{"compound": "Ca2Co2SiN", "space_group": "#71", "method": "DFT-r2SCAN", "volume [Å³/atom]": 16}
{"compound": "AuGe4GaSb4", "space_group": "#3", "system": "at a pressure of 3 GPa", "method": "PET-MAD-S 1.6 (machine-learned potential)", "remark": "doubtful: this method may have relaxed the cell to another structure than the given one", "volume [Å³/atom]": 23}
{"compound": "Ti2WAl2", "space_group": "C2/m", "system": "+2.4% biaxial strain in the (001) plane", "method": "DFT-PBEsol", "volume [Å³/atom]": 16}
{"compound": "Cu3Tl2SeS", "space_group": "#160", "method": "MACE-MPA-0 (machine-learned potential)", "volume [Å³/atom]": 22}
{"compound": "MnFe2Co", "space_group": "#139", "method": "HISS", "remark": "doubtful: it relaxed to a cell whose proportions differ from the given one's by over 8%", "volume [Å³/atom]": 14}
{"compound": "HfFeRhIn", "space_group": "#131", "method": "MACE-MPA-0 (machine-learned potential)", "volume [Å³/atom]": 16}
{"compound": "Ag2Zn2AlGaSe6", "space_group": "#1", "system": "uniaxially strained by -3% along [010]", "method": "DFT-PBEsol", "volume [Å³/atom]": 23}
{"compound": "GeIBr2", "space_group": "#12", "system": "at a pressure of 1 GPa", "method": "r²SCAN+D3(BJ)", "volume [Å³/atom]": 35}
{"compound": "Mn7Co", "space_group": "R-3m", "method": "SevenNet-0 (machine-learned potential)", "volume [Å³/atom]": 11}
{"compound": "CoCuAl2", "space_group": "#139", "system": "uniaxially strained by +2% along [110]", "method": "TM", "volume [Å³/atom]": 12}
{"compound": "MoPt3Se8", "space_group": "#12", "method": "r²SCAN+rVV10", "volume [Å³/atom]": 21}
{"compound": "ZnMoF6", "space_group": "P4/mmm", "system": "P4/mmm order with 33% unlike pairs", "method": "DFT-PBEsol", "volume [Å³/atom]": 16}